First-principles data

When the band of the Si-O stretch of OH bonded to Si (mixed with the bend of OH bonded to Si; the lower in wavenumber of 2 such; one mode per cell) at the reacting site after the step O-HfCl2(OH)* + H2O → O-HfCl(OH)2* + HCl (earlier: HfCl4 binds at O-H and loses Cl as HCl, then H2O replaces the grafted group's Cl with OH, releasing HCl) on Q³ α-cristobalite SiO2(101) surface (4.9 SiOH nm⁻²) (1.6 nm² supercell) is calculated with DFT (PBEsol) (remark: the product may have lower forms), the mean length of the stretching bonds is 1.620 Å.